Relaxed structures from a DFT study of interstitial Pd at the 90° Shockley partial in Si (Fd-3m)

They can include metastable forms and reference structures, such as a clean host or a free molecule. Learned potentials proposed many of the starting structures, and made any amorphous part.

The defect in the dipole's cell (PdSi576), relaxed in r2SCAN:
577
Lattice="18.8602 -18.9094 0.0129 21.0645 18.9094 -0.0214 0 0 15.3992" pbc="T T T"
Si 19.641 -16.149 0.019
Si 21.829 -15.347 0.019
Si 15.07 -12.997 0.014
Si 21.738 -12.99 0.014
Si 17.291 -12.203 0.017
Si 23.923 -12.161 0.012
Si 10.549 -9.864 0.017
Si 17.261 -9.838 0.013
Si 23.9 -9.819 0.009
Si 19.487 -9.054 0.012
Si 19.518 -6.694 0.011
Si 26.129 -6.697 0.001
Si 8.259 -5.883 0.01
Si 15.071 -5.896 0.006
Si 21.746 -5.907 0.008
Si 28.34 -5.929 0.025
Si 28.385 -3.583 0.039
Si 15.169 -3.53 0.004
Si 21.848 -3.55 0.008
Si 3.679 -2.756 0.02
Si 17.443 -2.757 0.005
Si 24.083 -2.769 -0.002
Si 17.74 -0.407 0.014
Si 1.082 0.397 0.029
Si 19.979 0.398 -0.004
Si 20.261 2.748 0.008
Si 34.014 2.703 0.021
Si 7.339 2.791 0.002
Si 13.744 2.894 0.017
Si 22.511 3.544 0.009
Si 36.223 3.548 0.005
Si 15.953 3.604 0.007
Si 29.354 5.849 0.012
Si 16.016 5.939 0.009
Si 22.617 5.902 0.005
Si 31.609 6.643 -0.002
Si 18.226 6.71 0.003
Si 24.862 6.678 0.01
Si 24.892 9.045 0.005
Si 11.643 9.062 -0.009
Si 18.248 9.056 0.005
Si 13.849 9.823 0.024
Si 20.456 9.849 -0.001
Si 27.127 9.829 0.014
Si 20.422 12.205 -0.004
Si 27.103 12.205 0.001
Si 16.021 12.939 -0.011
Si 22.63 12.996 -0.005
Si 22.536 15.354 -0.008
Si 18.105 16.133 -0.011
Si 3.348 -0.397 0.081
Si 7.63 0.428 0.072
Si 29.348 3.459 0.073
Si 13.827 12.156 0.055
Si 30.597 -2.857 0.15
Si 13.349 0.612 0.263
Si 31.117 -0.611 0.644
Si 11.135 0.616 1.255
Si 33.328 -0.603 1.664
Si 11.72 -3.424 1.806
Si 10.578 2.867 1.76
Si 16.325 -16.146 1.942
Si 18.525 -15.344 1.944
Si 18.423 -12.988 1.939
Si 25.024 -12.959 1.923
Si 13.896 -12.254 1.938
Si 20.63 -12.198 1.937
Si 13.893 -9.862 1.93
Si 20.598 -9.842 1.934
Si 27.187 -9.819 1.907
Si 16.133 -9.062 1.94
Si 29.405 -9.096 1.926
Si 9.432 -9.04 1.943
Si 22.806 -9.043 1.935
Si 29.401 -6.776 1.933
Si 16.167 -6.686 1.942
Si 22.834 -6.693 1.933
Si 9.436 -6.636 1.93
Si 18.415 -5.908 1.938
Si 25.049 -5.911 1.927
Si 11.688 -5.823 1.869
Si 25.137 -3.559 1.932
Si 4.834 -3.533 1.948
Si 18.519 -3.544 1.941
Si 33.746 -2.894 1.926
Si 20.771 -2.753 1.932
Si 14.058 -2.701 1.909
Si 21.043 -0.401 1.917
Si 27.581 -0.435 1.932
Si 23.315 0.393 1.873
Si 37.714 0.404 1.916
Si 23.622 2.743 1.924
Si 4.075 2.761 1.934
Si 16.967 2.754 1.937
Si 32.742 3.388 1.942
Si 19.193 3.546 1.934
Si 25.914 3.498 1.942
Si 6.227 3.608 1.905
Si 12.712 3.729 1.922
Si 32.72 5.803 1.922
Si 19.297 5.901 1.929
Si 25.986 5.873 1.93
Si 12.735 6.037 1.931
Si 14.95 6.737 1.934
Si 21.521 6.698 1.929
Si 8.342 6.768 1.862
Si 28.267 9.032 1.939
Si 14.954 9.065 1.944
Si 21.555 9.058 1.927
Si 17.153 9.847 1.929
Si 23.78 9.847 1.926
Si 17.118 12.189 1.927
Si 23.755 12.212 1.923
Si 19.309 12.988 1.922
Si 25.978 13.01 1.926
Si 19.212 15.338 1.914
Si 21.397 16.143 1.916
Si 21.084 18.502 1.927
Si 31.594 -6.013 2.018
Si 27.353 -2.791 1.969
Si 7.057 -2.705 1.956
Si 14.53 -0.373 2.01
Si 4.479 0.415 2.001
Si 16.747 0.4 1.961
Si 28.248 6.632 1.961
Si 31.575 -3.689 2.081
Si 6.792 -0.339 2.107
Si 30.396 2.659 2.051
Si 29.794 0.343 2.315
Si 11.234 -0.342 3.463
Si 34.255 0.336 3.675
Si 9.468 3.683 3.695
Si 26.089 -9.07 3.84
Si 12.777 -9.031 3.847
Si 12.793 -6.631 3.825
Si 10.66 -2.648 3.754
Si 24.288 -0.406 3.834
Si 36.568 -0.417 3.783
Si 1.104 0.405 3.847
Si 26.503 0.371 3.819
Si 33.995 2.703 3.834
Si 13.685 2.782 3.828
Si 22.52 3.541 3.847
Si 36.215 3.532 3.839
Si 22.627 5.905 3.849
Si 9.45 6.008 3.764
Si 24.872 6.69 3.848
Si 18.238 9.037 3.85
Si 24.908 9.065 3.848
Si 20.414 12.194 3.847
Si 27.146 12.255 3.847
Si 22.62 12.986 3.846
Si 22.519 15.342 3.84
Si 18.108 16.145 3.836
Si 19.647 -16.146 3.869
Si 21.833 -15.342 3.87
Si 15.065 -13.011 3.859
Si 21.734 -12.992 3.863
Si 17.288 -12.213 3.862
Si 23.926 -12.194 3.858
Si 10.548 -9.87 3.864
Si 23.89 -9.852 3.856
Si 17.263 -9.849 3.859
Si 19.488 -9.061 3.859
Si 19.521 -6.701 3.858
Si 26.093 -6.743 3.851
Si 28.309 -6.045 3.857
Si 15.055 -5.87 3.864
Si 21.745 -5.906 3.857
Si 8.322 -5.803 3.864
Si 28.331 -3.739 3.869
Si 21.848 -3.551 3.854
Si 34.817 -3.61 3.877
Si 15.128 -3.493 3.87
Si 8.311 -3.388 3.854
Si 3.655 -2.765 3.864
Si 24.073 -2.761 3.852
Si 17.422 -2.743 3.867
Si 3.335 -0.405 3.871
Si 17.721 -0.394 3.922
Si 13.431 0.425 3.901
Si 19.992 0.397 3.875
Si 20.27 2.748 3.856
Si 26.987 2.698 3.894
Si 7.294 2.893 3.857
Si 15.902 3.552 3.857
Si 29.355 5.825 3.917
Si 15.993 5.903 3.858
Si 31.608 6.636 3.856
Si 18.208 6.687 3.852
Si 11.642 6.772 3.852
Si 11.638 9.092 3.858
Si 13.857 9.814 3.876
Si 20.445 9.838 3.851
Si 27.149 9.863 3.855
Si 13.842 12.136 3.906
Si 16.019 12.956 3.86
Si 30.464 -2.87 4.016
Si 29.325 3.427 3.993
Si 7.703 0.603 4.123
Si 29.906 -0.618 4.527
Si 9.907 0.607 5.124
Si 27.7 -0.619 5.542
Si 10.445 2.851 5.628
Si 11.71 -3.434 5.739
Si 33.42 -0.431 5.71
Si 37.697 0.395 5.704
Si 8.356 6.747 5.715
Si 21.102 18.51 5.743
Si 16.303 -16.155 5.788
Si 18.509 -15.356 5.794
Si 18.413 -12.998 5.79
Si 25.023 -12.945 5.796
Si 13.941 -12.206 5.784
Si 20.622 -12.208 5.789
Si 20.588 -9.852 5.787
Si 13.915 -9.83 5.771
Si 27.195 -9.829 5.76
Si 22.796 -9.06 5.781
Si 29.401 -9.068 5.795
Si 9.429 -9.046 5.79
Si 16.151 -9.048 5.782
Si 16.181 -6.681 5.779
Si 22.817 -6.714 5.783
Si 29.398 -6.746 5.804
Si 9.434 -6.645 5.786
Si 31.603 -6.004 5.839
Si 18.426 -5.906 5.782
Si 25.028 -5.945 5.777
Si 11.681 -5.831 5.764
Si 25.09 -3.609 5.781
Si 4.818 -3.549 5.78
Si 18.532 -3.547 5.781
Si 27.3 -2.901 5.774
Si 20.781 -2.751 5.781
Si 33.705 -2.794 5.781
Si 7.027 -2.708 5.771
Si 14.018 -2.695 5.819
Si 21.058 -0.401 5.794
Si 4.319 0.408 5.822
Si 16.589 0.406 5.847
Si 23.294 0.405 5.777
Si 16.953 2.749 5.785
Si 4.079 2.773 5.783
Si 23.597 2.755 5.782
Si 19.187 3.539 5.778
Si 25.871 3.532 5.79
Si 32.861 3.507 5.789
Si 6.236 3.63 5.801
Si 12.658 3.583 5.754
Si 12.703 5.928 5.762
Si 19.294 5.898 5.777
Si 25.97 5.898 5.782
Si 32.785 5.881 5.776
Si 14.916 6.691 5.782
Si 21.521 6.689 5.774
Si 28.226 6.67 5.808
Si 14.939 9.029 5.795
Si 21.554 9.05 5.774
Si 28.257 9.054 5.787
Si 17.145 9.815 5.775
Si 23.778 9.838 5.774
Si 17.122 12.157 5.77
Si 23.749 12.202 5.769
Si 19.306 12.987 5.77
Si 25.971 12.996 5.769
Si 19.217 15.345 5.763
Si 21.404 16.147 5.765
Si 31.58 -3.681 5.886
Si 6.527 -0.374 5.883
Si 14.266 -0.334 5.947
Si 30.638 2.679 5.892
Si 31.235 0.369 6.164
Si 9.813 -0.373 7.309
Si 26.772 0.333 7.544
Si 10.408 -2.681 7.596
Si 24.45 -0.409 7.64
Si 34.517 0.369 7.603
Si 9.464 3.675 7.588
Si 9.441 5.997 7.641
Si 19.642 -16.149 7.719
Si 21.829 -15.348 7.72
Si 15.072 -12.996 7.715
Si 21.738 -12.991 7.714
Si 17.293 -12.202 7.717
Si 23.923 -12.161 7.712
Si 10.549 -9.864 7.716
Si 17.263 -9.836 7.713
Si 23.899 -9.82 7.709
Si 12.785 -9.052 7.698
Si 19.488 -9.052 7.712
Si 26.107 -9.039 7.686
Si 12.815 -6.666 7.675
Si 19.52 -6.691 7.712
Si 26.128 -6.7 7.701
Si 8.259 -5.882 7.71
Si 15.071 -5.896 7.706
Si 21.748 -5.902 7.709
Si 28.341 -5.935 7.724
Si 28.386 -3.591 7.734
Si 34.813 -3.636 7.678
Si 8.185 -3.509 7.699
Si 15.169 -3.53 7.705
Si 21.854 -3.542 7.71
Si 3.679 -2.756 7.719
Si 17.443 -2.756 7.706
Si 24.088 -2.752 7.702
Si 17.738 -0.407 7.715
Si 36.726 -0.412 7.663
Si 1.082 0.397 7.729
Si 19.976 0.398 7.699
Si 20.258 2.748 7.707
Si 27.023 2.695 7.673
Si 34.018 2.705 7.716
Si 7.339 2.79 7.702
Si 13.743 2.894 7.716
Si 29.331 3.435 7.741
Si 22.507 3.545 7.707
Si 36.227 3.548 7.705
Si 15.952 3.604 7.707
Si 29.361 5.833 7.717
Si 16.015 5.939 7.709
Si 22.615 5.904 7.704
Si 31.609 6.644 7.698
Si 11.646 6.738 7.683
Si 18.225 6.71 7.703
Si 24.859 6.682 7.708
Si 24.891 9.049 7.704
Si 11.644 9.059 7.691
Si 18.247 9.056 7.704
Si 13.852 9.816 7.719
Si 20.455 9.85 7.698
Si 27.125 9.834 7.712
Si 13.832 12.146 7.746
Si 20.421 12.205 7.695
Si 27.102 12.209 7.7
Si 16.023 12.938 7.685
Si 22.63 12.997 7.695
Si 22.536 15.355 7.692
Si 18.107 16.133 7.686
Si 30.6 -2.86 7.846
Si 3.348 -0.397 7.78
Si 7.629 0.428 7.772
Si 13.348 0.612 7.963
Si 31.141 -0.615 8.34
Si 11.134 0.616 8.955
Si 33.337 -0.612 9.359
Si 11.72 -3.424 9.506
Si 10.578 2.867 9.46
Si 16.325 -16.146 9.643
Si 18.525 -15.344 9.645
Si 18.423 -12.988 9.639
Si 25.024 -12.96 9.623
Si 13.897 -12.255 9.638
Si 20.63 -12.197 9.637
Si 13.894 -9.862 9.63
Si 20.599 -9.841 9.633
Si 27.187 -9.821 9.607
Si 16.134 -9.062 9.64
Si 29.405 -9.098 9.626
Si 9.431 -9.04 9.642
Si 22.807 -9.041 9.635
Si 29.401 -6.779 9.634
Si 16.168 -6.686 9.641
Si 22.837 -6.691 9.633
Si 9.435 -6.636 9.63
Si 18.415 -5.907 9.638
Si 25.052 -5.908 9.626
Si 11.687 -5.823 9.569
Si 25.144 -3.556 9.628
Si 4.833 -3.533 9.649
Si 18.521 -3.543 9.641
Si 33.754 -2.901 9.621
Si 20.773 -2.751 9.632
Si 14.057 -2.701 9.608
Si 21.05 -0.399 9.616
Si 27.608 -0.424 9.582
Si 23.323 0.392 9.566
Si 37.711 0.402 9.614
Si 23.619 2.742 9.619
Si 4.075 2.761 9.634
Si 16.965 2.755 9.636
Si 32.733 3.386 9.631
Si 19.191 3.547 9.633
Si 25.911 3.494 9.619
Si 6.226 3.608 9.605
Si 12.712 3.729 9.622
Si 32.721 5.802 9.62
Si 19.296 5.902 9.629
Si 25.985 5.872 9.62
Si 12.735 6.036 9.631
Si 14.95 6.737 9.635
Si 21.519 6.699 9.628
Si 8.342 6.766 9.562
Si 28.264 9.037 9.633
Si 14.954 9.064 9.644
Si 21.554 9.059 9.626
Si 17.153 9.846 9.628
Si 23.779 9.848 9.626
Si 17.118 12.189 9.625
Si 23.754 12.213 9.623
Si 19.309 12.988 9.621
Si 25.978 13.011 9.626
Si 19.211 15.338 9.613
Si 21.396 16.143 9.615
Si 21.082 18.502 9.626
Si 31.6 -6.033 9.707
Si 27.361 -2.783 9.66
Si 7.057 -2.705 9.656
Si 14.528 -0.373 9.709
Si 4.478 0.414 9.701
Si 16.745 0.401 9.661
Si 30.383 2.652 9.72
Si 28.245 6.64 9.65
Si 31.59 -3.716 9.76
Si 6.792 -0.339 9.807
Si 29.809 0.343 9.982
Si 11.233 -0.342 11.163
Si 34.254 0.331 11.374
Si 9.468 3.683 11.395
Si 26.09 -9.07 11.539
Si 12.776 -9.031 11.546
Si 26.095 -6.743 11.55
Si 12.793 -6.631 11.525
Si 24.083 -2.756 11.549
Si 10.659 -2.648 11.454
Si 24.309 -0.403 11.524
Si 36.567 -0.419 11.482
Si 1.102 0.405 11.547
Si 26.53 0.377 11.482
Si 33.986 2.698 11.529
Si 13.685 2.782 11.528
Si 22.519 3.542 11.543
Si 36.209 3.53 11.536
Si 22.626 5.906 11.546
Si 9.45 6.008 11.464
Si 24.873 6.686 11.543
Si 24.909 9.062 11.545
Si 20.413 12.195 11.548
Si 27.145 12.255 11.546
Si 22.619 12.986 11.546
Si 22.518 15.342 11.541
Si 18.109 16.144 11.537
Si 19.647 -16.146 11.57
Si 21.832 -15.342 11.571
Si 15.064 -13.013 11.558
Si 21.734 -12.991 11.563
Si 17.287 -12.214 11.562
Si 23.926 -12.194 11.558
Si 10.548 -9.87 11.563
Si 23.891 -9.851 11.556
Si 17.263 -9.849 11.559
Si 19.489 -9.06 11.558
Si 19.523 -6.7 11.557
Si 28.309 -6.039 11.555
Si 15.055 -5.87 11.564
Si 21.748 -5.903 11.556
Si 8.322 -5.803 11.564
Si 28.336 -3.732 11.565
Si 34.818 -3.615 11.576
Si 15.128 -3.493 11.57
Si 21.854 -3.548 11.553
Si 8.31 -3.388 11.554
Si 3.654 -2.766 11.564
Si 17.421 -2.743 11.566
Si 3.334 -0.405 11.571
Si 17.721 -0.394 11.621
Si 13.43 0.425 11.601
Si 19.991 0.397 11.57
Si 20.269 2.749 11.554
Si 26.985 2.707 11.578
Si 7.295 2.893 11.557
Si 15.902 3.553 11.558
Si 29.352 5.837 11.601
Si 15.993 5.905 11.559
Si 31.608 6.635 11.553
Si 18.208 6.688 11.553
Si 11.642 6.772 11.552
Si 18.237 9.038 11.55
Si 11.638 9.092 11.559
Si 13.857 9.813 11.577
Si 20.445 9.838 11.552
Si 27.148 9.863 11.553
Si 13.842 12.135 11.607
Si 16.02 12.953 11.56
Si 30.487 -2.91 11.683
Si 29.316 3.446 11.654
Si 7.703 0.603 11.823
Si 29.96 -0.659 12.143
Si 9.907 0.607 12.824
Si 27.762 -0.586 13.205
Si 10.445 2.851 13.328
Si 11.71 -3.434 13.439
Si 33.446 -0.436 13.422
Si 37.694 0.394 13.405
Si 8.357 6.749 13.414
Si 21.1 18.51 13.443
Si 16.299 -16.156 13.487
Si 18.507 -15.356 13.493
Si 18.413 -12.997 13.49
Si 25.023 -12.944 13.496
Si 13.935 -12.212 13.482
Si 20.622 -12.206 13.488
Si 13.913 -9.835 13.47
Si 20.59 -9.85 13.486
Si 27.195 -9.828 13.46
Si 16.149 -9.05 13.481
Si 22.799 -9.056 13.48
Si 29.4 -9.063 13.494
Si 9.429 -9.047 13.489
Si 16.18 -6.683 13.478
Si 22.824 -6.707 13.481
Si 29.398 -6.741 13.503
Si 9.434 -6.645 13.485
Si 31.604 -6.001 13.541
Si 18.425 -5.907 13.48
Si 25.037 -5.933 13.474
Si 11.681 -5.831 13.463
Si 4.818 -3.551 13.48
Si 25.113 -3.593 13.475
Si 18.532 -3.548 13.479
Si 27.327 -2.868 13.475
Si 20.782 -2.753 13.478
Si 33.708 -2.8 13.483
Si 7.027 -2.708 13.471
Si 14.018 -2.695 13.518
Si 21.058 -0.402 13.487
Si 4.318 0.408 13.522
Si 16.589 0.407 13.546
Si 23.293 0.409 13.456
Si 16.955 2.749 13.485
Si 30.613 2.692 13.544
Si 4.079 2.773 13.483
Si 23.596 2.757 13.478
Si 19.189 3.539 13.477
Si 25.868 3.528 13.483
Si 32.854 3.489 13.489
Si 6.236 3.63 13.501
Si 12.658 3.583 13.454
Si 12.703 5.928 13.462
Si 19.295 5.898 13.477
Si 25.967 5.894 13.479
Si 32.777 5.868 13.474
Si 14.916 6.694 13.484
Si 21.523 6.688 13.474
Si 28.221 6.67 13.498
Si 14.937 9.033 13.498
Si 21.555 9.049 13.473
Si 28.256 9.054 13.485
Si 17.144 9.816 13.476
Si 23.78 9.834 13.473
Si 17.12 12.158 13.472
Si 23.75 12.199 13.468
Si 19.305 12.987 13.471
Si 25.971 12.994 13.47
Si 19.215 15.344 13.465
Si 21.403 16.147 13.466
Si 31.579 -3.679 13.587
Si 6.526 -0.374 13.583
Si 14.266 -0.334 13.647
Si 31.237 0.342 13.81
Pd 28.92 1.089 14.672
Si 9.814 -0.373 15.009
Si 10.408 -2.681 15.296
Si 24.402 -0.427 15.331
Si 26.689 0.334 15.321
Si 34.522 0.372 15.316
Si 9.464 3.676 15.287
Si 9.441 5.998 15.341
Si 12.785 -9.052 15.397
Si 26.107 -9.037 15.385
Si 12.815 -6.667 15.374
Si 34.809 -3.635 15.385
Si 8.185 -3.51 15.398
Si 36.729 -0.412 15.367
Si 26.991 2.705 15.385
Si 11.646 6.74 15.382
